optB88-vdW run on 1T-S2Ta [P-3m1] finished: bulk modulus = 52 GPa
PET-OMat-S (machine-learned potential) run on In2GaNAs2 [P3m1] finished: bulk modulus = 63 GPa
PET-OMat-S (machine-learned potential) run on C2ErNb [R-3m] finished: bulk modulus = 202 GPa
PBEsol run on MgO [Fm-3m] finished: bulk modulus = 158 GPa; vs lab value: bulk modulus = 163 GPa (periclase, adiabatic)